crystal  case  theory  remark  surface reaction barrier from the adsorbed reactant, E_act [eV]  E_a,overall incl. desorption (largest energy increase from any state to a later one) [eV]
low-cristobalite SiO2(101) with 4.9 single silanol groups per square nanometre  reaction O-H* + Fe(acac)3 → O-Fe(acac)2* + Hacac (first ligand exchange), 1.63 nm² surface cell  RPBE//r²SCAN+rVV10  r2SCAN+rVV10 missed its lab check on barriers; a higher saddle may lie on the way; no saddle was found  -0.14  0.74